Calculated properties

With r²SCAN, we obtain for hexagonal NaAuHg in P-6m2 a density of states within about 0.2 eV of the Fermi level of 0.294 states/eV per atom and a mean Fermi velocity of 9.876 10⁵ m/s.
Calculations on ZrTaSi2 in Pmm2 (on the lattice of TiTaSi2) with PBE yield a density of states within about 0.2 eV of the Fermi level of 0.506 states/eV per atom.
Calculations on orthorhombic WB (+1.5% [001] uniaxial strain) with r²SCAN yield a density of states within about 0.2 eV of the Fermi level of 0.364 states/eV per atom, a mean Fermi velocity of 7.083 10⁵ m/s, an energy relative to the unstrained cell of 3.089 meV/atom and a uniaxial stress, positive in tension of 6.418 GPa.
Calculations on trigonal LaSn2Ge2 in P-3m1 with RPBE yield a density of states within about 0.2 eV of the Fermi level of 0.567 states/eV per atom.
Calculations on rhombohedral HfAgTeSe in R3m (at 8 GPa) with revTPSS yield a density of states within about 0.2 eV of the Fermi level of 0.509 states/eV per atom and a mean Fermi velocity of 4.948 10⁵ m/s.
Calculations on monoclinic Ta3PtSi4 in Pm (ε_biax = +2% in the (001) plane) with PBEsol yield a density of states within about 0.2 eV of the Fermi level of 0.523 states/eV per atom, an energy relative to the unstrained cell of 6.909 meV/atom and a mean in-plane stress, positive in tension of 3.574 GPa.
Calculations on NbMoN2 in P-3m1 (+3% uniaxial strain along [0001]) with PW91 yield a density of states within about 0.2 eV of the Fermi level of 0.420 states/eV per atom.
Calculations on orthorhombic FeCoB in Ima2 (ε_biax = +0.75% in the (001) plane) with LDA (remark: doubtful) yield a density of states within about 0.2 eV of the Fermi level of 0.802 states/eV per atom.
With PW91, we obtain for monoclinic Sn2Pb3Si3 in Pm a density of states within about 0.2 eV of the Fermi level of 0.414 states/eV per atom.
Calculations on monoclinic PdNiGeSi in Pm (sheared by +5.4% between the [100] and [010] axes) with WC yield a density of states within about 0.2 eV of the Fermi level of 0.264 states/eV per atom.
Calculations on In2TeSe in P4/mmm (at 1.5 GPa) with PBEsol (remark: doubtful: the k-mesh, or the interpolation on it, may be too coarse) yield a density of states within about 0.2 eV of the Fermi level of 0.493 states/eV per atom and a mean Fermi velocity of 7.108 10⁵ m/s.
Calculations on a 2D form of PbGeAs2 (at the lattice parameters of PbSiAs2) with LDA yield a density of states within about 0.2 eV of the Fermi level of 0.201 states/eV per atom.
Calculations on Ni2Cu3Al3 in C2/m with r²SCAN yield a density of states within about 0.2 eV of the Fermi level of 0.321 states/eV per atom.
With PBEsol, we obtain for Zn2Si2S3Te3 in C2/m (+1.5% shear strain between [001] and [010]) a density of states within about 0.2 eV of the Fermi level of 0.271 states/eV per atom, an energy relative to the unstrained cell of 0.336 meV/atom and a shear stress of 0.337 GPa.
Calculations on tetragonal ZrCd in P4/nmm with LAK yield a density of states within about 0.2 eV of the Fermi level of 0.572 states/eV per atom and a mean Fermi velocity of 4.649 10⁵ m/s.
With PBE, we obtain for Ni2GeSi in Pmn21 (-1.2% uniaxial strain along [100]) a density of states within about 0.2 eV of the Fermi level of 0.321 states/eV per atom, an energy relative to the unstrained cell of 0.426 meV/atom and a uniaxial stress, positive in tension of -0.843 GPa.